Relaxed structures from a DFT study of the reaction Si-H* + Ge(OEt)4 → Si-Ge(OEt)3* + EtOH (ligand exchange on a hydrogen-ended surface) on Si(100)-(2×1), with one H on each dimer atom

They can include metastable forms, forms that only their symmetry keeps from distorting, and reference structures, such as a clean host or a free molecule. Many lattices were held, and may come from another functional. Learned potentials proposed many of the starting structures, and made any amorphous part.

A slab (8 C, 1 Ge, 44 H, 4 O and 56 Si atoms), relaxed in r2SCAN+rVV10 with the first 32 atoms held:
113
Lattice="10.8715 0 0 0 10.8715 0 0 0 30" pbc="T T F"
H 0.806 0.806 6.006
H 6.239 0.804 6
H 1.912 1.912 6.006
H 7.35 1.914 6
H 3.524 3.524 6.006
H 8.957 3.522 6
H 4.63 4.63 6.006
H 10.068 4.632 6
H 0.804 6.239 6
H 6.242 6.242 6.006
H 7.348 7.348 6.006
H 1.914 7.35 6
H 3.522 8.957 6
H 8.959 8.959 6.006
H 4.632 10.068 6
H 10.066 10.066 6.006
Si 0 0 6.928
Si 5.436 0 6.928
Si 2.718 2.718 6.928
Si 8.154 2.718 6.928
Si 0 5.436 6.928
Si 5.436 5.436 6.928
Si 2.718 8.154 6.928
Si 8.154 8.154 6.928
Si 4.077 1.359 8.287
Si 9.513 1.359 8.287
Si 1.359 4.077 8.287
Si 6.795 4.077 8.287
Si 4.077 6.795 8.287
Si 9.513 6.795 8.287
Si 1.359 9.513 8.287
Si 6.795 9.513 8.287
Si 8.13 0.023 9.643
Si 5.459 2.694 9.643
Si 10.85 2.742 9.642
Si 8.177 5.413 9.641
Si 2.694 5.459 9.643
Si 0.022 8.131 9.643
Si 5.413 8.178 9.643
Si 2.743 10.849 9.641
Si 1.364 1.36 10.913
Si 4.076 4.076 10.914
Si 6.797 6.796 10.913
Si 9.511 9.512 10.917
Si 6.794 1.358 11.084
Si 9.512 4.078 11.081
Si 1.36 6.796 11.083
Si 4.077 9.514 11.083
Si 0.002 0.004 12.223
Si 2.721 2.717 12.233
Si 5.434 5.439 12.223
Si 8.152 8.153 12.233
Si 8.154 2.719 12.48
Si 10.87 5.437 12.481
Si 2.719 8.156 12.483
Si 5.436 10.87 12.487
Si 9.589 1.28 13.714
Si 4.003 1.436 13.731
Si 1.435 4.002 13.719
Si 6.717 4.157 13.712
Si 4.159 6.722 13.718
Si 9.437 6.872 13.725
Si 6.869 9.432 13.728
Si 1.278 9.591 13.717
Si 2.205 0.507 14.937
Si 0.502 2.214 14.936
Si 4.927 3.24 14.935
Si 3.223 4.936 14.932
Si 7.647 5.939 14.936
Si 10.361 8.668 14.94
Si 8.658 10.367 14.932
Si 5.943 7.643 14.952
H 2.577 0.116 16.331
H 0.124 2.602 16.328
H 5.306 2.895 16.336
H 2.85 5.31 16.33
H 8.033 5.525 16.317
H 5.548 8.006 16.343
H 10.756 8.298 16.332
H 8.275 10.777 16.308
H 5.791 0.652 16.857
H 10.488 10.59 17.598
H 5.586 10.061 17.823
C 5.811 0.262 17.883
H 9.656 6.724 17.964
H 9.745 1.232 18.15
H 7.168 6.626 18.197
O 7.721 8.578 18.198
H 3.8 0.88 18.332
H 1.343 1.369 18.334
O 7.142 0.476 18.381
C 10.327 0.361 18.477
C 4.805 0.98 18.752
H 5.048 2.043 18.821
C 7.767 7.286 18.833
C 9.186 6.779 18.949
C 0.779 0.785 19.065
Ge 7.944 10.011 19.195
H 1.374 10.783 19.346
H 9.196 5.779 19.394
O 9.603 10.509 19.484
H 9.786 7.442 19.58
H 4.798 0.557 19.761
H 7.286 7.333 19.816
H 0.625 1.399 19.955
O 7.245 9.637 20.765
H 7.001 0.749 21.365
C 7.332 10.656 21.774
H 8.376 10.768 22.091
H 5.417 10.149 22.614
C 6.457 10.245 22.934
H 6.783 9.284 23.335
H 6.508 0.119 23.732

A slab (8 C, 1 Ge, 44 H, 4 O and 56 Si atoms), relaxed in r2SCAN+rVV10 with the first 32 atoms held:
113
Lattice="10.8715 0 0 0 10.8715 0 0 0 30" pbc="T T F"
H 0.806 0.806 6.006
H 6.239 0.804 6
H 1.912 1.912 6.006
H 7.35 1.914 6
H 3.524 3.524 6.006
H 8.957 3.522 6
H 4.63 4.63 6.006
H 10.068 4.632 6
H 0.804 6.239 6
H 6.242 6.242 6.006
H 7.348 7.348 6.006
H 1.914 7.35 6
H 3.522 8.957 6
H 8.959 8.959 6.006
H 4.632 10.068 6
H 10.066 10.066 6.006
Si 0 0 6.928
Si 5.436 0 6.928
Si 2.718 2.718 6.928
Si 8.154 2.718 6.928
Si 0 5.436 6.928
Si 5.436 5.436 6.928
Si 2.718 8.154 6.928
Si 8.154 8.154 6.928
Si 4.077 1.359 8.287
Si 9.513 1.359 8.287
Si 1.359 4.077 8.287
Si 6.795 4.077 8.287
Si 4.077 6.795 8.287
Si 9.513 6.795 8.287
Si 1.359 9.513 8.287
Si 6.795 9.513 8.287
Si 8.129 0.024 9.642
Si 5.46 2.692 9.643
Si 10.849 2.739 9.64
Si 8.176 5.415 9.644
Si 2.696 5.46 9.64
Si 0.021 8.133 9.643
Si 5.414 8.177 9.643
Si 2.746 10.847 9.643
Si 1.364 1.362 10.911
Si 4.079 4.078 10.911
Si 6.795 6.799 10.922
Si 9.505 9.511 10.917
Si 6.79 1.351 11.087
Si 9.508 4.07 11.078
Si 1.363 6.799 11.077
Si 4.088 9.516 11.087
Si 2.727 2.717 12.224
Si 5.439 5.431 12.231
Si 8.14 8.167 12.246
Si 0.002 10.869 12.218
Si 5.44 0 12.508
Si 8.143 2.713 12.483
Si 0 5.433 12.463
Si 2.729 8.154 12.477
Si 9.598 1.288 13.709
Si 3.999 1.437 13.729
Si 1.436 4.008 13.7
Si 6.713 4.145 13.733
Si 4.164 6.722 13.719
Si 9.429 6.852 13.699
Si 1.293 9.593 13.706
Si 6.858 9.432 13.775
Si 2.199 0.527 14.915
Si 0.505 2.228 14.919
Si 4.905 3.233 14.94
Si 3.215 4.941 14.925
Si 7.654 5.93 14.941
Si 10.391 8.621 14.905
Si 8.712 10.341 14.919
Si 5.949 7.623 14.97
H 2.511 0.167 16.314
H 0.123 2.604 16.314
H 5.241 2.874 16.345
H 2.831 5.318 16.319
H 8.052 5.555 16.332
H 10.756 8.23 16.298
H 5.572 7.923 16.374
O 5.094 10.785 16.504
H 5.72 0.58 16.847
H 0.338 10.532 16.974
Ge 8.378 10.86 17.22
H 3.702 9.526 17.268
O 7.195 1.284 17.597
H 8.634 2.797 17.599
H 6.938 3.306 17.602
C 4.551 10.113 17.637
C 7.645 2.583 18.021
H 5.286 9.402 18.036
O 7.769 9.38 18
C 0.178 10.851 18.014
O 9.772 0.59 18.159
H 0.922 0.757 18.219
H 3.359 0.906 18.334
C 4.106 0.207 18.718
H 10.503 8.889 18.734
H 1.365 9.248 18.822
C 0.364 9.673 18.947
H 4.959 0.789 19.081
H 6.308 7.642 19.33
C 7.573 9.382 19.418
C 7.683 2.678 19.53
H 8.02 7.284 19.598
H 3.675 10.54 19.568
H 6.771 10.086 19.683
H 7.989 3.684 19.835
C 7.212 7.978 19.844
H 8.396 1.96 19.939
H 8.485 9.72 19.927
H 6.695 2.48 19.954
H 0.248 9.986 19.988
H 7.033 7.939 20.923

A slab (8 C, 1 Ge, 44 H, 4 O and 56 Si atoms), relaxed in r2SCAN+rVV10 with the first 32 atoms held:
113
Lattice="10.8715 0 0 0 10.8715 0 0 0 30" pbc="T T F"
H 0.806 0.806 6.005
H 6.239 0.804 6
H 1.912 1.912 6.005
H 7.35 1.914 6
H 3.524 3.524 6.005
H 8.957 3.522 6
H 4.63 4.63 6.005
H 10.068 4.632 6
H 0.804 6.239 6
H 6.242 6.242 6.005
H 7.348 7.348 6.005
H 1.914 7.35 6
H 3.522 8.957 6
H 8.959 8.959 6.005
H 4.632 10.068 6
H 10.066 10.066 6.005
Si 0 0 6.928
Si 5.436 0 6.928
Si 2.718 2.718 6.928
Si 8.154 2.718 6.928
Si 0 5.436 6.928
Si 5.436 5.436 6.928
Si 2.718 8.154 6.928
Si 8.154 8.154 6.928
Si 4.077 1.359 8.287
Si 9.513 1.359 8.287
Si 1.359 4.077 8.287
Si 6.795 4.077 8.287
Si 4.077 6.795 8.287
Si 9.513 6.795 8.287
Si 1.359 9.513 8.287
Si 6.795 9.513 8.287
Si 8.13 0.023 9.642
Si 5.46 2.693 9.641
Si 10.849 2.741 9.643
Si 8.177 5.412 9.641
Si 2.695 5.459 9.641
Si 0.023 8.132 9.642
Si 5.413 8.177 9.643
Si 2.741 10.848 9.642
Si 1.36 1.359 10.916
Si 4.077 4.075 10.912
Si 6.796 6.793 10.915
Si 9.511 9.512 10.916
Si 6.794 1.357 11.082
Si 9.512 4.076 11.083
Si 1.36 6.797 11.08
Si 4.076 9.513 11.083
Si 10.869 0.002 12.229
Si 2.722 2.717 12.229
Si 5.436 5.432 12.226
Si 8.153 8.151 12.23
Si 5.435 -0.001 12.484
Si 8.151 2.716 12.482
Si 0.002 5.438 12.478
Si 2.717 8.155 12.484
Si 9.584 1.282 13.723
Si 4.004 1.438 13.726
Si 1.439 4.005 13.714
Si 6.714 4.149 13.721
Si 4.154 6.713 13.717
Si 9.441 6.873 13.722
Si 6.871 9.434 13.72
Si 1.278 9.591 13.722
Si 2.201 0.518 14.931
Si 0.504 2.22 14.928
Si 3.227 4.928 14.94
Si 7.651 5.936 14.931
Si 5.949 7.633 14.929
Si 10.36 8.667 14.943
Si 8.653 10.366 14.941
Si 4.931 3.224 14.953
H 2.553 0.161 16.335
H 0.152 2.605 16.326
H 5.311 2.849 16.346
H 2.845 5.312 16.331
H 8.021 5.568 16.33
H 5.578 7.976 16.331
H 10.744 8.289 16.337
H 8.261 10.732 16.328
H 8.022 2.926 16.7
H 3.474 9.086 17.391
H 5.791 10.016 17.38
H 9.084 1.81 17.57
H 4.615 0.426 17.708
C 8.277 2.541 17.697
H 8.361 8.103 17.676
C 5.046 10.371 18.108
O 7.093 1.895 18.181
H 9.575 4.187 18.19
C 3.98 9.325 18.331
C 8.708 3.668 18.61
H 7.897 4.392 18.732
C 8.098 8.114 18.738
H 4.42 8.405 18.726
H 7.016 8.246 18.827
O 8.592 10.494 18.827
H 3.234 9.685 19.043
H 8.362 7.141 19.165
Ge 7.227 0.595 19.359
H 9.921 9.068 19.391
O 5.673 10.644 19.372
C 8.839 9.227 19.45
H 8.98 3.284 19.598
H 5.681 2.964 20.43
H 8.569 9.261 20.514
O 7.559 1.042 21.025
C 6.072 2.938 21.452
H 6.925 3.62 21.507
H 5.631 0.851 21.788
C 6.486 1.535 21.841
H 5.291 3.304 22.125
H 6.871 1.516 22.865

A slab (8 C, 1 Ge, 44 H, 4 O and 56 Si atoms), relaxed in r2SCAN+rVV10 with the first 32 atoms held:
113
Lattice="10.8715 0 0 0 10.8715 0 0 0 30" pbc="T T F"
H 0.806 0.806 6.005
H 6.239 0.804 6
H 1.912 1.912 6.005
H 7.35 1.914 6
H 3.524 3.524 6.005
H 8.957 3.522 6
H 4.63 4.63 6.005
H 10.068 4.632 6
H 0.804 6.239 6
H 6.242 6.242 6.005
H 7.348 7.348 6.005
H 1.914 7.35 6
H 3.522 8.957 6
H 8.959 8.959 6.005
H 4.632 10.068 6
H 10.066 10.066 6.005
Si 0 0 6.928
Si 5.436 0 6.928
Si 2.718 2.718 6.928
Si 8.154 2.718 6.928
Si 0 5.436 6.928
Si 5.436 5.436 6.928
Si 2.718 8.154 6.928
Si 8.154 8.154 6.928
Si 4.077 1.359 8.287
Si 9.513 1.359 8.287
Si 1.359 4.077 8.287
Si 6.795 4.077 8.287
Si 4.077 6.795 8.287
Si 9.513 6.795 8.287
Si 1.359 9.513 8.287
Si 6.795 9.513 8.287
Si 8.13 0.023 9.642
Si 5.46 2.693 9.642
Si 10.849 2.741 9.642
Si 8.178 5.412 9.641
Si 2.695 5.458 9.642
Si 0.022 8.131 9.643
Si 5.412 8.179 9.641
Si 2.741 10.85 9.642
Si 1.359 1.36 10.917
Si 4.076 4.073 10.915
Si 6.797 6.798 10.911
Si 9.51 9.513 10.917
Si 6.795 1.358 11.084
Si 9.513 4.075 11.082
Si 1.359 6.795 11.081
Si 4.077 9.515 11.081
Si 10.868 0.003 12.23
Si 2.72 2.714 12.235
Si 5.439 5.436 12.218
Si 8.152 8.154 12.232
Si 5.435 0 12.486
Si 8.154 2.717 12.484
Si 0 5.435 12.481
Si 2.718 8.155 12.478
Si 9.588 1.281 13.729
Si 4.005 1.436 13.731
Si 1.438 4.003 13.722
Si 6.717 4.156 13.713
Si 4.154 6.716 13.706
Si 9.435 6.868 13.721
Si 6.869 9.435 13.727
Si 1.281 9.59 13.717
Si 2.211 0.503 14.939
Si 0.512 2.211 14.94
Si 4.929 3.236 14.931
Si 3.229 4.935 14.933
Si 7.645 5.939 14.937
Si 5.941 7.635 14.929
Si 10.367 8.658 14.936
Si 8.663 10.357 14.941
H 2.572 0.113 16.334
H 0.144 2.593 16.337
H 5.321 2.891 16.319
H 2.861 5.33 16.324
H 8.014 5.571 16.336
H 5.551 7.984 16.324
H 10.746 8.283 16.332
H 8.288 10.72 16.339
H 7.829 2.182 16.86
H 4.578 9.815 17.386
H 8.712 3.521 17.61
O 5.512 0.7 17.774
C 8.096 2.641 17.822
H 2.754 1.886 17.976
H 6.972 9.343 18.003
H 9.78 1.353 18.189
H 1.88 4.22 18.221
C 5.056 10.292 18.248
O 6.919 3.151 18.46
C 8.854 1.657 18.688
O 4.197 3.113 18.833
C 6.195 9.444 18.766
H 8.264 0.755 18.871
Ge 5.612 2.062 18.883
C 2.92 2.464 18.897
H 5.835 8.443 19.02
H 4.289 10.416 19.024
H 0.863 3.057 19.093
C 1.853 3.52 19.059
H 2.89 1.759 19.742
H 9.108 2.108 19.651
H 6.631 9.892 19.662
H 2.006 4.084 19.983
O 5.797 1.354 20.493
H 6.565 3.127 21.289
H 4.079 3.229 21.535
C 5.996 2.241 21.603
C 4.681 2.646 22.236
H 6.615 1.692 22.32
H 4.114 1.761 22.535
H 4.861 3.258 23.125

A slab (8 C, 1 Ge, 44 H, 4 O and 56 Si atoms), relaxed in r2SCAN+rVV10 with the first 32 atoms held:
113
Lattice="10.8715 0 0 0 10.8715 0 0 0 30" pbc="T T F"
H 0.806 0.806 6.005
H 6.239 0.804 6
H 1.912 1.912 6.005
H 7.35 1.914 6
H 3.524 3.524 6.005
H 8.957 3.522 6
H 4.63 4.63 6.005
H 10.068 4.632 6
H 0.804 6.239 6
H 6.242 6.242 6.005
H 7.348 7.348 6.005
H 1.914 7.35 6
H 3.522 8.957 6
H 8.959 8.959 6.005
H 4.632 10.068 6
H 10.066 10.066 6.005
Si 0 0 6.928
Si 5.436 0 6.928
Si 2.718 2.718 6.928
Si 8.154 2.718 6.928
Si 0 5.436 6.928
Si 5.436 5.436 6.928
Si 2.718 8.154 6.928
Si 8.154 8.154 6.928
Si 4.077 1.359 8.287
Si 9.513 1.359 8.287
Si 1.359 4.077 8.287
Si 6.795 4.077 8.287
Si 4.077 6.795 8.287
Si 9.513 6.795 8.287
Si 1.359 9.513 8.287
Si 6.795 9.513 8.287
Si 8.129 0.024 9.642
Si 5.459 2.694 9.642
Si 10.849 2.742 9.643
Si 8.178 5.413 9.641
Si 2.696 5.458 9.643
Si 0.022 8.13 9.642
Si 5.413 8.177 9.643
Si 2.742 10.849 9.641
Si 1.362 1.36 10.914
Si 4.077 4.073 10.916
Si 6.796 6.794 10.915
Si 9.51 9.512 10.914
Si 6.794 1.36 11.083
Si 9.511 4.077 11.082
Si 1.359 6.794 11.081
Si 4.077 9.513 11.082
Si 0.001 0.001 12.222
Si 2.719 2.716 12.235
Si 5.439 5.43 12.228
Si 8.151 8.155 12.23
Si 5.435 0.001 12.484
Si 8.154 2.718 12.484
Si 0 5.435 12.482
Si 2.717 8.154 12.478
Si 9.593 1.282 13.714
Si 4.001 1.433 13.73
Si 1.433 3.998 13.724
Si 6.718 4.151 13.728
Si 4.153 6.715 13.712
Si 9.44 6.877 13.719
Si 6.871 9.44 13.724
Si 1.279 9.588 13.713
Si 2.204 0.503 14.935
Si 0.505 2.207 14.942
Si 4.925 3.228 14.945
Si 3.224 4.932 14.937
Si 7.648 5.95 14.932
Si 5.939 7.645 14.929
Si 10.364 8.667 14.94
Si 8.664 10.369 14.93
H 2.561 0.109 16.329
H 0.136 2.575 16.34
H 5.294 2.858 16.343
H 2.851 5.315 16.331
H 8.032 5.589 16.33
H 5.544 8.001 16.322
H 10.749 8.292 16.333
H 8.296 10.768 16.311
H 7.691 2.563 16.88
H 9.051 3.459 17.576
H 4.27 1.008 17.696
C 8.18 2.843 17.824
H 4.276 9.377 17.792
O 6.19 0.378 17.876
H 8.66 7.961 17.917
H 7.05 8.694 17.926
H 6.881 4.519 18.193
C 4.87 0.471 18.439
O 8.71 1.678 18.464
C 7.964 8.557 18.52
C 7.221 3.615 18.707
O 8.61 9.818 18.735
C 4.289 9.974 18.707
Ge 7.609 0.382 18.916
H 6.335 3.019 18.947
H 3.262 10.063 19.073
H 4.885 1.068 19.358
H 4.876 9.446 19.464
H 7.705 3.905 19.643
H 7.191 6.88 19.628
C 7.653 7.853 19.823
H 8.566 7.692 20.401
H 6.961 8.444 20.43
O 6.996 0.512 20.569
H 9.28 1.931 21.125
H 8.617 10.402 21.442
C 7.913 0.345 21.66
C 8.658 1.626 21.971
H 7.953 2.432 22.189
H 7.304 0.035 22.515
H 9.304 1.486 22.842

A slab (8 C, 1 Ge, 44 H, 4 O and 56 Si atoms), relaxed in r2SCAN+rVV10 with the first 32 atoms held:
113
Lattice="10.8715 0 0 0 10.8715 0 0 0 30" pbc="T T F"
H 0.806 0.806 6.006
H 6.239 0.804 6
H 1.912 1.912 6.006
H 7.35 1.914 6
H 3.524 3.524 6.006
H 8.957 3.522 6
H 4.63 4.63 6.006
H 10.068 4.632 6
H 0.804 6.239 6
H 6.242 6.242 6.006
H 7.348 7.348 6.006
H 1.914 7.35 6
H 3.522 8.957 6
H 8.959 8.959 6.006
H 4.632 10.068 6
H 10.066 10.066 6.006
Si 0 0 6.928
Si 5.436 0 6.928
Si 2.718 2.718 6.928
Si 8.154 2.718 6.928
Si 0 5.436 6.928
Si 5.436 5.436 6.928
Si 2.718 8.154 6.928
Si 8.154 8.154 6.928
Si 4.077 1.359 8.287
Si 9.513 1.359 8.287
Si 1.359 4.077 8.287
Si 6.795 4.077 8.287
Si 4.077 6.795 8.287
Si 9.513 6.795 8.287
Si 1.359 9.513 8.287
Si 6.795 9.513 8.287
Si 8.13 0.025 9.643
Si 5.46 2.694 9.643
Si 10.849 2.74 9.643
Si 8.178 5.412 9.642
Si 2.696 5.459 9.642
Si 0.022 8.132 9.643
Si 5.412 8.177 9.642
Si 2.742 10.849 9.642
Si 1.361 1.358 10.916
Si 4.078 4.075 10.915
Si 6.795 6.795 10.914
Si 9.511 9.515 10.917
Si 6.796 1.36 11.085
Si 9.511 4.073 11.082
Si 1.36 6.796 11.08
Si 4.078 9.514 11.083
Si 0 0.002 12.232
Si 2.719 2.717 12.23
Si 5.439 5.432 12.228
Si 8.149 8.157 12.228
Si 5.437 0.001 12.486
Si 8.156 2.715 12.49
Si 0 5.433 12.475
Si 2.719 8.156 12.48
Si 9.594 1.281 13.731
Si 4.001 1.436 13.726
Si 1.433 4 13.717
Si 6.718 4.152 13.727
Si 4.154 6.718 13.713
Si 9.437 6.871 13.707
Si 6.873 9.439 13.729
Si 1.282 9.588 13.722
Si 2.208 0.509 14.938
Si 0.508 2.217 14.948
Si 4.919 3.235 14.94
Si 3.218 4.936 14.932
Si 7.65 5.949 14.929
Si 5.943 7.641 14.933
Si 10.367 8.649 14.934
Si 8.673 10.356 14.941
H 2.594 0.123 16.327
H 0.138 2.604 16.341
H 5.275 2.877 16.343
H 2.843 5.313 16.327
H 8.034 5.597 16.326
H 5.562 7.99 16.334
H 10.735 8.248 16.322
H 8.319 10.728 16.336
H 5.158 10.384 16.878
H 6.314 0.824 17.168
H 10.772 0.243 17.257
H 7.604 3.416 17.26
C 5.664 0.093 17.657
H 7.224 9.501 17.993
O 8.686 1.89 18.059
H 9.791 4.332 18.057
H 0.695 9.784 18.116
H 4.906 0.634 18.23
C 8.007 3.143 18.242
C 0.133 10.713 18.255
H 1.891 1.049 18.528
C 6.467 10.056 18.563
C 8.954 4.207 18.75
H 8.438 5.167 18.84
H 7.153 3.025 18.924
O 9.79 10.33 18.911
C 0.948 0.844 19.044
H 5.818 9.319 19.048
H 0.413 1.793 19.152
Ge 8.636 0.708 19.364
O 7.084 10.797 19.625
H 9.347 3.929 19.731
H 1.173 0.459 20.042
O 8.968 1.568 20.862
H 9.133 9.818 21.703
H 7.477 0.789 22.087
C 8.554 0.99 22.11
C 9.325 10.602 22.442
H 10.399 10.8 22.461
H 8.739 1.765 22.86
H 9.024 10.222 23.423

A slab (6 C, 1 Ge, 38 H, 3 O and 56 Si atoms), relaxed in r2SCAN+rVV10 with the first 32 atoms held:
104
Lattice="10.8715 0 0 0 10.8715 0 0 0 30" pbc="T T F"
H 0.806 0.806 6.005
H 6.239 0.804 6
H 1.912 1.912 6.005
H 7.35 1.914 6
H 3.524 3.524 6.005
H 8.957 3.522 6
H 4.63 4.63 6.005
H 10.068 4.632 6
H 0.804 6.239 6
H 6.242 6.242 6.005
H 7.348 7.348 6.005
H 1.914 7.35 6
H 3.522 8.957 6
H 8.959 8.959 6.005
H 4.632 10.068 6
H 10.066 10.066 6.005
Si 0 0 6.928
Si 5.436 0 6.928
Si 2.718 2.718 6.928
Si 8.154 2.718 6.928
Si 0 5.436 6.928
Si 5.436 5.436 6.928
Si 2.718 8.154 6.928
Si 8.154 8.154 6.928
Si 4.077 1.359 8.287
Si 9.513 1.359 8.287
Si 1.359 4.077 8.287
Si 6.795 4.077 8.287
Si 4.077 6.795 8.287
Si 9.513 6.795 8.287
Si 1.359 9.513 8.287
Si 6.795 9.513 8.287
Si 8.13 0.023 9.643
Si 5.459 2.695 9.642
Si 10.85 2.741 9.643
Si 8.178 5.41 9.638
Si 2.695 5.457 9.643
Si 0.024 8.131 9.642
Si 5.412 8.178 9.642
Si 2.741 10.849 9.642
Si 1.363 1.361 10.917
Si 4.076 4.073 10.918
Si 6.794 6.788 10.907
Si 9.51 9.511 10.915
Si 6.793 1.358 11.084
Si 9.512 4.077 11.081
Si 1.36 6.797 11.082
Si 4.078 9.516 11.083
Si -0.001 0.003 12.226
Si 2.726 2.71 12.24
Si 5.435 5.436 12.227
Si 8.151 8.143 12.22
Si 5.435 0.003 12.488
Si 8.147 2.724 12.482
Si 0.002 5.435 12.48
Si 2.721 8.156 12.481
Si 9.597 1.302 13.716
Si 4.009 1.434 13.745
Si 1.44 4.004 13.719
Si 6.714 4.157 13.723
Si 4.161 6.725 13.719
Si 9.432 6.866 13.718
Si 6.867 9.422 13.704
Si 1.284 9.596 13.716
Si 2.209 0.508 14.945
Si 0.516 2.216 14.941
Si 4.927 3.236 14.948
Si 3.227 4.939 14.934
Si 7.644 5.943 14.941
Si 10.37 8.657 14.928
Si 8.669 10.362 14.89
Si 5.947 7.648 14.95
H 2.553 0.129 16.346
H 0.143 2.588 16.337
H 2.848 5.317 16.328
H 8.021 5.554 16.332
H 5.575 8.018 16.342
H 10.749 8.288 16.322
H 5.296 2.902 16.351
H 8.551 2.675 16.675
O 6.042 0.196 16.824
Ge 7.779 10.744 17.057
H 3.971 9.565 17.647
H 4.491 1.147 17.739
C 8.247 2.507 17.723
H 7.176 2.747 17.787
C 5.246 0.395 18.001
H 9.306 7.055 18.049
O 8.466 1.147 18.1
O 7.871 9.293 18.079
H 9.949 9.455 18.29
H 8.893 4.448 18.397
C 4.585 9.981 18.451
H 10.111 3.167 18.573
C 9.044 3.394 18.649
H 5.338 9.242 18.731
H 5.859 0.815 18.811
C 9.072 9.051 18.819
C 9.22 7.56 19.016
H 3.938 10.173 19.312
H 8.346 7.157 19.535
H 10.111 7.333 19.607
H 8.733 3.236 19.685
H 9.012 9.573 19.782

A slab (6 C, 1 Ge, 38 H, 3 O and 56 Si atoms), relaxed in r2SCAN+rVV10 with the first 32 atoms held:
104
Lattice="10.8715 0 0 0 10.8715 0 0 0 30" pbc="T T F"
H 0.806 0.806 6.005
H 6.239 0.804 6
H 1.912 1.912 6.005
H 7.35 1.914 6
H 3.524 3.524 6.005
H 8.957 3.522 6
H 4.63 4.63 6.005
H 10.068 4.632 6
H 0.804 6.239 6
H 6.242 6.242 6.005
H 7.348 7.348 6.005
H 1.914 7.35 6
H 3.522 8.957 6
H 8.959 8.959 6.005
H 4.632 10.068 6
H 10.066 10.066 6.005
Si 0 0 6.928
Si 5.436 0 6.928
Si 2.718 2.718 6.928
Si 8.154 2.718 6.928
Si 0 5.436 6.928
Si 5.436 5.436 6.928
Si 2.718 8.154 6.928
Si 8.154 8.154 6.928
Si 4.077 1.359 8.287
Si 9.513 1.359 8.287
Si 1.359 4.077 8.287
Si 6.795 4.077 8.287
Si 4.077 6.795 8.287
Si 9.513 6.795 8.287
Si 1.359 9.513 8.287
Si 6.795 9.513 8.287
Si 8.13 0.024 9.643
Si 5.459 2.695 9.642
Si 10.849 2.741 9.643
Si 8.178 5.41 9.638
Si 2.695 5.458 9.644
Si 0.023 8.132 9.643
Si 5.412 8.178 9.642
Si 2.741 10.849 9.641
Si 1.362 1.361 10.916
Si 4.076 4.074 10.917
Si 6.794 6.789 10.906
Si 9.509 9.511 10.916
Si 6.793 1.359 11.084
Si 9.512 4.079 11.081
Si 1.36 6.797 11.083
Si 4.076 9.515 11.082
Si 10.87 0.004 12.227
Si 2.724 2.712 12.237
Si 5.435 5.438 12.226
Si 8.149 8.144 12.221
Si 5.434 0.002 12.486
Si 8.147 2.726 12.481
Si 0 5.438 12.482
Si 2.719 8.156 12.483
Si 9.596 1.305 13.715
Si 4.007 1.434 13.739
Si 1.44 4.006 13.717
Si 6.716 4.161 13.723
Si 4.161 6.725 13.72
Si 9.43 6.87 13.721
Si 6.865 9.424 13.706
Si 1.282 9.596 13.719
Si 2.208 0.51 14.943
Si 0.516 2.219 14.94
Si 4.928 3.235 14.943
Si 3.228 4.937 14.934
Si 7.642 5.946 14.946
Si 10.363 8.664 14.931
Si 8.663 10.37 14.89
Si 5.944 7.65 14.953
H 2.552 0.134 16.345
H 0.143 2.592 16.336
H 5.303 2.885 16.34
H 2.848 5.313 16.328
H 8.021 5.56 16.337
H 5.562 8.011 16.347
H 10.739 8.298 16.328
H 8.561 2.601 16.668
O 6.012 10.847 16.863
Ge 7.775 10.683 17.072
H 4.263 10.061 17.543
C 8.227 2.463 17.711
H 7.16 2.722 17.743
O 7.984 9.214 18.046
C 5.156 10.53 17.972
O 8.412 1.107 18.121
H 4.288 1.63 18.112
H 9.539 7.063 18.225
H 8.89 4.406 18.358
H 10.034 9.502 18.355
H 10.083 3.112 18.59
C 9.019 3.357 18.636
H 5.635 9.789 18.622
C 4.78 0.897 18.757
C 9.152 9.082 18.863
H 5.668 1.36 19.197
C 9.361 7.615 19.152
H 4.092 0.636 19.568
H 8.477 7.194 19.637
H 8.682 3.227 19.667
H 10.221 7.471 19.813
H 9.014 9.653 19.79
